Ru2TaV (space group P4/mmm, tetragonal) | PET-OMat-S (machine-learned potential) | E_form -0.28 eV/atom
MoS4Sn (space group Cm, monoclinic) | PBE+D3(BJ) | E_form -0.47 eV/atom
ordered Cd0.5Hg0.5S (space group P3m1, trigonal) | DFT-PBE (remark: doubtful) | E_form -0.42 eV/atom
BiSbSnTe4, atomically thin sheet | DFT-PBE (remark: doubtful: it includes the strain energy of another functional's geometry) | E_form -0.19 eV/atom
Mo2NbS8W (space group Pmm2, orthorhombic) | DFT (LDA) (remark: doubtful: it includes the strain energy of another functional's geometry) | E_form -1.11 eV/atom
GaInTe5 (space group I-4, tetragonal) | vdW-DF-C09 | E_form -0.20 eV/atom
W2S3Se (space group Pm) | DFT (LDA) (remark: doubtful: it includes the strain energy of another functional's geometry) | E_form -0.93 eV/atom
C-type O3Y2 | DFT-PBEsol (remark: doubtful: it includes the strain energy of another functional's geometry) | E_form -3.77 eV/atom; vs experimental value: formation enthalpy -1905.3 kJ/mol, or -3.9494 eV/atom (298 K)